When the transition state of the gas-phase protolysis SiBr4 + PH3 → PH2SiBr3 + HBr (singlet path) is calculated with ωB97X-D3(BJ), the magnitude of the imaginary frequency is 842 cm-1, the Br-P distance (additional bond between the two reactants) is 2.98 Å, the Br-P Mayer bond order (additional bond between the two reactants) is 0.24 and the total Hirshfeld charge on the first reactant's atoms is -0.32 e.
When the transition state of the gas-phase abstraction Ir(Me-amd)(CO)2 + H → Ir(CH3NC(CH3)NCH2)(CO)2 + H2 (doublet path; Me-amd: N,N'-dimethylacetamidinate) is calculated with ωB97X-D3(BJ), the magnitude of the imaginary frequency is 1314 cm-1, the total Hirshfeld charge on the first reactant's atoms is 0.06 e and the net spin population on the first reactant's atoms is 0.48.
When the transition state of the gas-phase reaction Hf(N(CH3)2)3Cp + Si(NH2)4 → Hf(N(CH3)2)2(NH2)Cp + Si(NH2)3(N(CH3)2) (singlet path, step 1 of 2; second reactant: a molecular model of an amino group; surface modeled: silicon nitride) is calculated with ωB97X-D3(BJ), the magnitude of the imaginary frequency is 64 cm-1, the Hf-N distance (additional bond between the two reactants) is 3.04 Å, the Hf-N Mayer bond order (additional bond between the two reactants) is 0.17 and the total Hirshfeld charge on the first reactant's atoms is -0.22 e.
We ran ωB97X-D3(BJ) on the transition state of the gas-phase oxidative addition Ir(hfac)(CO)2 + H2O → IrH(hfac)(OH)(CO)2 (singlet path; hfac: hexafluoroacetylacetonate) and found that its magnitude of the imaginary frequency is 1337 cm-1 and its total Hirshfeld charge on the first reactant's atoms is 0.04 e.
When the transition state of the gas-phase protolysis ScCp2Cl + HCOOH → Sc(HCOO)Cp2 + HCl (singlet path) is calculated with ωB97X-D3(BJ), the magnitude of the imaginary frequency is 159 cm-1 and the total Hirshfeld charge on the first reactant's atoms is 0.16 e.
We ran B3LYP-D4/C-PCM on the transition state in the aqueous cleavage of the In-O bond of In(OH)2(H2O)-OIn(OH)2(H2O) (a cluster model of In2O3) by water (helped by NH3) (3 further explicit waters, etchant at 1 mol/L, hydrolysis; at this point: In-O breaks) and found that its magnitude of the imaginary frequency is 111 cm-1.
When the transition state for the gas-phase protolysis reaction AlH(CH3)2 + CH3CH2OH → Al(CH3CH2O)(CH3)2 + H2 (singlet path) is calculated with ωB97X-D3(BJ), the magnitude of the imaginary frequency is 1234 cm-1, the Al-H distance (additional bond between the two reactants) is 1.81 Å, the Al-H Mayer bond order (additional bond between the two reactants) is 0.21 and the total Hirshfeld charge on the first reactant's atoms is -0.01 e.
When the transition state of the gas-phase protolysis Ru(Me-amd)2(CO)2 + (CH3)3CNH2 → Ru((CH3)3CNH)(Me-amd)(CO)2 + HMe-amd (singlet path; HMe-amd: N,N'-dimethylacetamidine, Me-amd: N,N'-dimethylacetamidinate) is calculated with ωB97X-D3(BJ), the magnitude of the imaginary frequency is 552 cm-1 and the total Hirshfeld charge on the first reactant's atoms is 0.09 e.
When the saddle point for the gas-phase GeH3CH2CH3 + Zn(C2H5)2 → GeH2(CH2CH3)2 + ZnH(C2H5) ligand-exchange reaction (singlet path) is calculated with ωB97X-D3(BJ), the magnitude of the imaginary frequency is 254 cm-1, the Ge-Zn distance (additional bond between the two reactants) is 2.57 Å, the Ge-Zn Mayer bond order (additional bond between the two reactants) is 0.32 and the total Hirshfeld charge on the first reactant's atoms is -0.04 e.
We ran ωB97X-D3(BJ) on the transition state of the gas-phase abstraction Nb((CH3)3CN)(N(CH3)2)3 + CH3 → Nb(CH3C(CH2)(CH3)N)(N(CH3)2)3 + CH4 (doublet path) and found that its magnitude of the imaginary frequency is 1840 cm-1, its total Hirshfeld charge on the first reactant's atoms is 0.02 e and its net spin population on the first reactant's atoms is 0.52.
We ran ωB97X-D3(BJ) on the saddle point for the gas-phase SiHBr3 + BH3 → SiH2Br2 + BH2Br ligand-exchange reaction (singlet path) and found that its magnitude of the imaginary frequency is 183 cm-1, its Si-B distance (additional bond between the two reactants) is 2.28 Å, its Si-B Mayer bond order (additional bond between the two reactants) is 0.30 and its total Hirshfeld charge on the first reactant's atoms is 0.12 e.
We ran ωB97X-D3(BJ) on the transition state of the gas-phase reaction CoCp2 + SiCl(OSiH3)3 → CoCpCl + Si(OSiH3)3(cyclo[CHCHCHCHCH]) (quartet path; second reactant: a molecular model of a chloride; surface modeled: silica) and found that its magnitude of the imaginary frequency is 198 cm-1, its total Hirshfeld charge on the first reactant's atoms is 0.09 e and its net spin population on the first reactant's atoms is 2.93.
When TS(Ru(CH2CHCHCH2)(CO)2 + CH4 → RuH(CH2CHCHCH2)(CH3)(CO)2, gas-phase oxidative addition) (singlet path, step 1 of 2) is calculated with ωB97X-D3(BJ), the magnitude of the imaginary frequency is 267 cm-1 and the total Hirshfeld charge on the first reactant's atoms is 0.01 e.
We ran ωB97X-D3(BJ) on the transition state for the gas-phase protolysis reaction TaCl4F + HF → TaCl3F2 + HCl (singlet path) and found that its magnitude of the imaginary frequency is 625 cm-1 and its total Hirshfeld charge on the first reactant's atoms is 0.02 e.
When the transition state of the gas-phase silylation Mo(N(CH3)2)4 + SiH2Cl2 → Mo(N(CH3)2)3(SiHCl2) + HN(CH3)2 (singlet path, step 2 of 2) is calculated with ωB97X-D3(BJ), the magnitude of the imaginary frequency is 45 cm-1 and the total Hirshfeld charge on the first reactant's atoms is 0.51 e.
When the transition state for the gas-phase protolysis reaction TaCl5 + CH3SH → Ta(CH3S)Cl4 + HCl (singlet path) is calculated with ωB97X-D3(BJ), the magnitude of the imaginary frequency is 302 cm-1 and the total Hirshfeld charge on the first reactant's atoms is -0.04 e.